Computed values

Pb<sub>5</sub>SSe<sub>2</sub>Te<sub>2</sub> [R3m], (11-20) face, 8.8 Å film / RPBE (remark: doubtful: it includes the strain energy of another functional's geometry) / γ<sub>surf</sub>: 0.12 J m-2
Mg<sub>3</sub>RuC<sub>4</sub> [Immm], (100) face, 6.8 Å film / r²SCAN+D3(BJ) / γ<sub>surf</sub>: 1.56 J m-2
orthorhombic calcium chloride [Pnnm], (010) face, 13.0 Å film / PET-OMat-S (machine-learned potential) / γ<sub>surf</sub>: 0.24 J m-2
antiferrodistortive STO, (100) face, 10.9 Å film / PBE (remark: doubtful: it includes the strain energy of another functional's geometry) / γ<sub>surf</sub>: 0.98 J m-2
HfSiC<sub>2</sub> [R3m], (11-20) face, 4.9 Å film / SevenNet-l3i5 (machine-learned potential) (remark: doubtful: the cell, or its vacuum, may be too small for this result) / γ<sub>surf</sub>: 1.37 J m-2
Ti2PtPdSi2 [Pmn21], (100) surface, 3.8 Å film / MACE-MPA-0 (machine-learned potential) / γ<sub>surf</sub>: 1.99 J m-2
Hf<sub>2</sub>ZrCN [R3m], (11-20) face, 9.7 Å film / r2SCAN / γ<sub>surf</sub>: 2.70 J m-2
bcc indium, (111) face, 9.9 Å film / PBE+D3(BJ) (remark: doubtful: it includes the strain energy of another functional's geometry) / γ<sub>surf</sub>: 0.52 J m-2; vs experiment: In (I4/mmm): mean surface energy = 0.6 J/m²